compound & system & functional & remark & Bader charge on the reacting Al atom in the transition state [e] & Bader charge on the reacting Cl atom in the transition state [e] \\
\hline
clean (0001) surface of Co & reaction AlCl3 → AlCl2* + Cl* (dissociative adsorption), surface supercell of 0.84 nm² & r2SCAN+rVV10 & the saddle covers only a later part of the step; the saddle may be that of another motion & 1.99 & -0.57 \\